formula	system	method	remark	result
solute C atom at the (111) pure twist boundary (Σ7 CSL) in fcc Cu	one solute atom per 1.16 nm²	PBEsol	only its sign in r2SCAN was checked against measurements	Rice-Wang change in the work of separation per solute atom (negative if embrittling) (solute left where the cleavage finds it) 0.81 eV
W substituting for Al at the Σ5 (310)[001] symmetric tilt grain boundary in L12 Al3Sc	one solute atom per 1.06 nm²	PBEsol	not checked against measurements	Rice-Wang change in the work of separation per solute atom (negative if embrittling) (solute at its most stable site on either fracture surface) 0.88 eV
phosphorus at the coincidence-lattice interface of molybdenum (110) with the nitrogen-terminated (111) face of TiN	one solute atom per 0.98 nm², matched at 14:13 surface cells, rotated by 0.8°, TiN strained by 0.2% and -2.7%	RPBE	the same calculation in r2SCAN missed its lab check; an idealized interface, with no sites tried inside the TiN; the fracture surfaces are metastable	Rice-Wang change in the work of separation per solute atom (negative if embrittling) (solute on the Mo fracture surface) -1.86 eV
Cl in hcp Ru at the symmetric tilt grain boundary with boundary plane (10$\bar{1}$3) and rotation axis [1$\bar{2}$10]	one solute atom per 0.67 nm²	RPBE	only its sign in r2SCAN was checked against measurements	Rice-Wang change in the work of separation per solute atom (negative if embrittling) (solute left where the cleavage finds it) -4.33 eV
Al at the Σ5 (001) twist boundary in face-centred cubic Rh	one solute atom per 0.72 nm²	r2SCAN	only its sign was checked against measurements	Rice-Wang change in the work of separation per solute atom (negative if embrittling) (solute at its most stable site on either fracture surface) -0.03 eV; change in the work of separation per area (solute at its most stable site on either fracture surface) -0.01 J/m²
cobalt at the [1$\bar{1}$0] tilt Σ11 (113) symmetric coincidence-site-lattice grain boundary in FCC Ir	one solute atom per 0.86 nm²	RPBE	only its sign in r2SCAN was checked against measurements	Rice-Wang change in the work of separation per solute atom (negative if embrittling) (solute left where the cleavage finds it) -0.07 eV
In at the Σ5 (310)[001] symmetric tilt grain boundary in bcc Mo	one solute atom per 0.78 nm²	r2SCAN	only its sign was checked against measurements	Rice-Wang change in the work of separation per solute atom (negative if embrittling) (solute at its most stable site on either fracture surface) -2.17 eV; change in the work of separation per area (solute at its most stable site on either fracture surface) -0.44 J/m²
Cl substituting for Ni at the (011) twin boundary in MnP-type NiSi	one solute atom per 0.66 nm²	r2SCAN	not checked against measurements; a lower, rearranged form isn't counted	Rice-Wang change in the work of separation per solute atom (negative if embrittling) (solute at its most stable site on either fracture surface) -5.09 eV; change in the work of separation per area (solute at its most stable site on either fracture surface) -1.23 J/m²; free-surface segregation energy from a substitutional site in bulk NiSi (negative if bound) (solute at its most stable site on either fracture surface) -5.81 eV
B solute atom at the [1$\bar{1}$0]-axis Σ3 symmetric tilt CSL boundary on the (112) plane of bcc W	one solute atom per 0.74 nm²	RPBE	only its sign in r2SCAN was checked against measurements	Rice-Wang change in the work of separation per solute atom (negative if embrittling) (solute at its most stable site on either fracture surface) -0.93 eV
B substituting for Si at the Σ9 (221)[1-10] symmetric tilt grain boundary in fluorite CoSi2	one solute atom per 1.27 nm²	r2SCAN	not checked against measurements	Rice-Wang change in the work of separation per solute atom (negative if embrittling) (solute left where the cleavage finds it) 0.68 eV; change in the work of separation per area (solute left where the cleavage finds it) 0.09 J/m²; free-surface segregation energy from a substitutional site in bulk CoSi2 (negative if bound) (solute left where the cleavage finds it) -0.50 eV
As_Si substitutional defect at the (103) symmetric [010]-tilt grain boundary in C11b MoSi$_2$	one solute atom per 0.99 nm²	RPBE	not checked against measurements	Rice-Wang change in the work of separation per solute atom (negative if embrittling) (solute left where the cleavage finds it) -1.08 eV
Co replacing Al at the (101)[010] STGB in θ-CuAl$_2$	one solute atom per 0.92 nm²	PBEsol	not checked against measurements; a lower structure of the clean boundary exists	Rice-Wang change in the work of separation per solute atom (negative if embrittling) (solute left where the cleavage finds it) 0.98 eV